First-principles data

| Crystal | Space group | Functional | Formation energy [eV per atom] |
|---|---|---|---|
| Ti8CuRuRh2 | I4/mmm, no. 139 | PET-MAD-S 1.6 (machine-learned potential) | -0.51 |